Simulation summary

Compound; Space group; Method; Remark; Cell volume per atom [Å³ per atom]
ScPdNi4; #216; optPBE-vdW; -; 13.1
Bi2VSbO8; #82; HSEsol+SOC; -; 12.8
CaPbTe2; #123; hybrid DFT (HSE06); -; 33.7
ordered Cs0.5Rb0.5MgP; #99; DFT (PBEsol); -; 27.3
BaSrSn3O8; #8; DFT (r2SCAN); -; 15.6
InSbSeTe2; Cm; r²SCAN+D3(BJ); -; 30.0
Al4PAs2Sb; I-4; GFN1-xTB (tight binding); -; 22.3
NaPb4B3N6; #229; WC; -; 15.4
Mn2FeB2; #127; DFT (PBEsol); -; 8.4
Zr6Co3RuSn6; #174; DFT (r2SCAN); -; 19.3
FeIrMnGa; #216; DFT (LDA); doubtful; 12.0
Mn2Co; #141; MEAM (force field); not the ground state; 11.7
In3Al2AsSb4; C2; DFT (PBEsol); -; 30.8
InAu3Sn; #59; DFT (r2SCAN); -; 21.4
Mo6Ag; #69; DFT (r2SCAN); -; 15.8
Y8Co3CuS4; #8; DFT (r2SCAN); -; 21.0